Calculated properties

compound; symmetry; system; method; remark; result
zircon-type hafnium orthosilicate; -; substitutional fluorine impurity at the oxygen site (F_O), charge 0, spin 1/2, about Cs symmetry, nucleus: O with 1 Si at 1.61 Å and 2 Hf at 2.17 Å, 1.61 Å from the atom with the most spin; DFT-HSE06; this charge is never the stable one; "oxygen-17 hyperfine interaction tensor eigenvalue closest to zero -56.6 MHz; principal component of A(¹⁷O) with the second-largest magnitude -57.9 MHz; oxygen-17 hyperfine interaction tensor eigenvalue farthest from zero -85.1 MHz; A_iso^core(¹⁷O) 5.89 MHz"
orthorhombic NbRhSi; No. 62; geometry optimized at the r²SCAN level, axis convention b < a < c; DFT-HSE06; -; "(ρ₀λ)_a, constant mean free path 65.1 ×10⁻¹⁶ Ω m²; product of bulk resistivity and electron mean free path for current along b, with constant mean free path 44.4 ×10⁻¹⁶ Ω m²; ρ₀λ product along c (constant mean free path approximation) 58.1 ×10⁻¹⁶ Ω m²; ρλ (constant λ, from direction-averaged σ) 54.5 ×10⁻¹⁶ Ω m²"
reaction Al(Me-amd)(CH3)* → Al(Me-amd)* + CH3* on Al-terminated θ-CuAl2(001) precovered with 8.2 N per nm²; -; 1.46 nm² cell, Me-amd: N,N'-dimethylacetamidinate; r2SCAN+rVV10//rev-vdW-DF2; "the same calculation in rev-vdW-DF2 missed its lab check on clean surfaces' barriers; the saddle has no imaginary mode on a rigid slab; the surface itself rearranges; the search may have missed a lower arrangement of the layer; may include a further rebuilding of the surface; it binds differently on the clean surface"; ETS(covered) − ETS(clean), both relative to the gas phase -0.95 eV
V_O near the a-HfO2/a-InGaZn4O7 interface; -; a-InGaZn4O7 side, 6.7 Å from interface 1, local coordination 2 Ga + 1 Zn; DFT-HSE06; "one site in one model; a metastable level; the glass itself may hold the carrier; this method missed its lab check; includes rebonding"; "energy of the vertical +1 → 0 charge transition level measured from the valence band edge of amorphous InGaZn4O7 3.03 eV; relaxation energy after the vertical transition from charge +1 to 0 1.26 eV; energy of the vertical 0 → +1 charge transition level measured from the valence band edge of amorphous InGaZn4O7 0.55 eV; relaxation energy after the vertical transition from charge 0 to +1 1.23 eV; mass-weighted atomic displacement on charge capture or emission, ΔQ (+1/0) 7.7 amu^½ Å"
SiH2F2 on Si-terminated TaSi2(10-12); -; -; detailed balance with unit sticking on r2SCAN+rVV10//rev-vdW-DF2; the same calculation in rev-vdW-DF2 missed its lab check on binding energies; "log10 k_des(200 °C) in s⁻¹ 7.3; log10 k_des(300 °C) in s⁻¹ 9.0; log10 k_des(400 °C) in s⁻¹ 10.1"
amorphous In-Ga-Zn oxide (In:Ga:Zn = 2:1:2); -; "Zn atom (neighbours O at 1.93, 1.95 and 1.98 Å; H at 1.64 Å; nearest metal In at 2.82 Å; 1.64 Å from the defect) at interstitial H (charge -1; as H on metal; nearest metals Zn at 1.6 Å, In at 2.0 Å, Zn at 2.8 Å, Zn at 3.5 Å and Zn at 3.6 Å)"; LAK ΔSCF on r2SCAN geometries; "not checked against measurements; a learned potential made the glass; usually not the lowest form at this charge; without the cell's charged background, about 0.2 eV higher per unit of positive charge"; core-electron binding energy shift ΔCEBE of Zn 2p from the Zn mean in the defect-free film -0.44 eV
GaN(0001), with OH on three in four of the top Ga atoms and H2O on the rest, after replacing 2.9 OH per nm² by Cl; -; removal of one surface atom as GaCl3(g), 1.05 nm² cell; rev-vdW-DF2//r2SCAN+rVV10; "not checked against measurements; an upper bound; the polar slab has an unscreened field; the starting surface has a lower form"; energy required for removal at the least strongly held site found, any ligands being taken from the surface 6.54 eV
single zirconium adatom on a suspended pristine graphene membrane; -; -; RPBE on r2SCAN+rVV10 geometries; "not checked against measurements; assumes that the spin changes freely"; penetration barrier through the sheet from the landing site 6.46 eV
nitrogen substituting for oxygen in amorphous indium zinc oxide with In:Zn = 1:3; -; O site with initial bond lengths O–Zn 1.95, 2.00, 2.03 Å and O–In 2.05 Å, Fermi level at the CBM, chemical potentials from ½N2 and ½O2; DFT-r2SCAN; "a learned potential made the glass; not checked against measurements, and a related check on crystals missed; a single hole may be bound too weakly; one site in one model"; E^f (q = 0) 4.58 eV
NiSi(010) (clean surface, Pnma indexing, b = shortest axis); -; "C atom (bonded to 3 H and Ga; one of 2 alike) of intact adsorbed GaMe3, adsorbed at a surface density of 0.89 × 10¹⁴ per cm²"; RPBE ΔSCF on r2SCAN+rVV10 geometries; "not checked against measurements; the thin slab distorts; the surface is metastable, as it has a lower form; at best metastable, as a reacted form is lower"; ΔEB(C 1s) relative to gas-phase TMGa (C bound to 3 H and Ga), with Φ of the adsorbate-free surface added to the adsorbate's EB -1.80 eV
the reaction Si(CH3)(OC(CH3)(CHC(CH3)(O)))* → acac* + SiCH3* on Ru(0001); -; acac: acetylacetonate; RPBE//rev-vdW-DF2; not checked against measurements; surface reaction energy ΔE, each adsorbate in its own cell -0.18 eV
hydroxylated (-111) surface of monoclinic HfO2 with 2.3 terminal and 2.3 bridging OH groups per nm²; -; C atom (bonded to 2 O and C) of intact adsorbed acetic acid, adsorbed at a surface density of 0.76 × 10¹⁴ per cm²; HSE06 ΔSCF on r2SCAN+rVV10 geometries; "its lab check passed, but had no case like this; at best metastable, as a reacted form is lower; less sure, as electrons probably drifted into a level that the hole pulls down"; binding energy Eb of the carbon 1s level with respect to the vacuum level of the surface without adsorbates (calibrated to one measured line) 294.66 eV
P42/nmc-phase ZrO2 with 6.25% La and 3.12% Si cation substitution, compensated by vacancies on 1.56% of the O sites; -; σ = 0, single SQS configuration, Zr29La2SiO63; DFT-r2SCAN; not checked against measurements; ⟨ε∞⟩ 4.97
Si40C44H60 model of a-SiC:H at 42 at% H; -; reaction Si-Si + H2 → Si-H + H-Si of one molecule with one Si-Si bond, at one 2.49 Å bond picked for a low product, with the attacked Si bonded to 3 C and 1 Si, and the leaving Si to 1 H, 2 C and 1 Si at angles of 96°, 107° and 119° to the bond; rev-vdW-DF2 on r2SCAN+rVV10 geometries; "the same calculation in r2SCAN+rVV10 missed its lab check on reaction energies; the glass is a bond-switching model"; ΔrE relative to the infinitely separated molecule and glass, negative if exoergic -0.63 eV
the aqueous cleavage of the Si-Br bond of Si(SiH3)3-Br (a cluster model of silicon after a halogen's etch) by HO2⁻ (keeping its O-O bond); -; 3 further explicit waters, etchant at 1 mol/L, associative path; ωB97M-V/SMD//B3LYP-D4; this method missed its lab check; "G_rel of the reactant complex (RC) at 25 °C, with the infinitely separated reactants set to zero 30.9 kJ mol⁻¹; G(adduct intermediate) − G(separated reactants) at 25 °C -4.4 kJ mol⁻¹; free-energy change from the separated reactants to the second transition state (Si–Br bond scission accompanied by hydrogen transfer) at 25 °C 4.1 kJ mol⁻¹; Gibbs energy ΔG of the post-reactive complex relative to the reactants at infinite separation (25 °C) -68.3 kJ mol⁻¹"
the aqueous cleavage of the In-Sb bond of InCl2(H2O)-SbH2 (a cluster model of InSb) by HF; -; 3 further explicit waters, etchant at 1 mol/L, a path on which the metal first binds the new group; ωB97M-V/C-PCM//B3LYP-D4; "this method missed its lab check; the vibrations don't confirm a saddle; includes the metal's uptake of water; the metal may hold too few waters"; Gibbs energy ΔG of the In–Sb bond-breaking transition state TS3 at 25 °C referenced to infinitely separated reactants 47.3 kJ mol⁻¹